DFT results

hexagonal YMn4B (P6/mmm) | r²SCAN | Y 4d orbital occupancy per atom: 2.2 | occupied Y 4d band center relative to the Fermi level: -2.19 eV | Mn 3d orbital occupancy per atom: 5.7 | occupied Mn 3d band center relative to the Fermi level: -2.72 eV | B 2p orbital occupancy per atom: 2.8 | occupied B 2p band center relative to the Fermi level: -3.47 eV
tetragonal MgHfCo2 (P4/mmm) | r²SCAN | Hf 5d orbital occupancy per atom: 3.4 | occupied Hf 5d band center relative to the Fermi level: -2.41 eV | Co 3d orbital occupancy per atom: 7.9 | occupied Co 3d band center relative to the Fermi level: -1.90 eV
monoclinic Ca2Ir2GaGe3 (Cm) | r²SCAN | Ir 5d orbital occupancy per atom: 8.2 | occupied Ir 5d band center relative to the Fermi level: -2.98 eV | Ga 4s orbital occupancy per atom: 1.3 | occupied Ga 4s band center relative to the Fermi level: -6.53 eV | Ga 4p orbital occupancy per atom: 2.4 | occupied Ga 4p band center relative to the Fermi level: -3.18 eV
triclinic C30H28F4N12O6 (P-1) | r²SCAN+rVV10 | C 2p orbital occupancy per atom: 2.6 | mean energy of the filled carbon 2p states measured from the valence band edge: -5.09 eV | H 1s orbital occupancy per atom: 0.6 | mean energy of the filled hydrogen 1s states measured from the valence band edge: -6.06 eV | O 2p orbital occupancy per atom: 4.7 | mean energy of the filled oxygen 2p states measured from the valence band edge: -3.48 eV
monoclinic RbSe2Br6 (C2/c) | r²SCAN+rVV10 | Rb 4p orbital occupancy per atom: 6.0 | mean energy of the filled rubidium 4p states measured from the valence band edge: -10.02 eV | Se 4p orbital occupancy per atom: 3.6 | Br 4p orbital occupancy per atom: 5.3 | mean energy of the filled bromine 4p states measured from the valence band edge: -2.06 eV
trigonal LiInSnF6 (P-31c) | r²SCAN | Sn 5p orbital occupancy per atom: 0.6 | mean energy of the filled tin 5p states measured from the valence band edge: -4.63 eV | F 2p orbital occupancy per atom: 5.6 | mean energy of the filled fluorine 2p states measured from the valence band edge: -3.95 eV
rhombohedral YBiSe3 (R3m) | r²SCAN+rVV10 | Y 4d orbital occupancy per atom: 1.8 | Bi 6s orbital occupancy per atom: 2.0 | mean energy of the filled bismuth 6s states measured from the valence band edge: -10.42 eV | Bi 6p orbital occupancy per atom: 2.3 | Se 4p orbital occupancy per atom: 4.6 | mean energy of the filled selenium 4p states measured from the valence band edge: -2.07 eV
orthorhombic Zn4MnSe4S (Imm2) | r²SCAN | Zn 3d orbital occupancy per atom: 10 | mean energy of the filled zinc 3d states measured from the valence band edge: -6.43 eV | Mn 3d orbital occupancy per atom: 5.3 | mean energy of the filled manganese 3d states measured from the valence band edge: -2.49 eV | Se 4p orbital occupancy per atom: 5.2 | mean energy of the filled selenium 4p states measured from the valence band edge: -2.49 eV
tetragonal Hf5Ru4Zn (P4/mmm) | r²SCAN | Hf 5d orbital occupancy per atom: 3.0 | occupied Hf 5d band center relative to the Fermi level: -2.90 eV | Ru 4d orbital occupancy per atom: 7.4 | occupied Ru 4d band center relative to the Fermi level: -2.93 eV | Zn 3d orbital occupancy per atom: 9.9 | occupied Zn 3d band center relative to the Fermi level: -7.55 eV
orthorhombic SrCaB2O5 (Pbca) | r²SCAN | B 2p orbital occupancy per atom: 1.1 | mean energy of the filled boron 2p states measured from the valence band edge: -4.10 eV | O 2p orbital occupancy per atom: 5.1 | mean energy of the filled oxygen 2p states measured from the valence band edge: -2.33 eV
rhombohedral Pd6Ag2BAs (R-3) | r²SCAN | Pd 4d orbital occupancy per atom: 9.3 | occupied Pd 4d band center relative to the Fermi level: -2.89 eV | Ag 4d orbital occupancy per atom: 9.8 | occupied Ag 4d band center relative to the Fermi level: -4.38 eV | B 2p orbital occupancy per atom: 2.3 | occupied B 2p band center relative to the Fermi level: -4.80 eV
monoclinic Ba2Fe3B5 (C2) | r²SCAN | Ba 5p orbital occupancy per atom: 5.9 | occupied Ba 5p band center relative to the Fermi level: -13.44 eV | Fe 3d orbital occupancy per atom: 6.7 | occupied Fe 3d band center relative to the Fermi level: -2.54 eV | B 2p orbital occupancy per atom: 2.8 | occupied B 2p band center relative to the Fermi level: -3.53 eV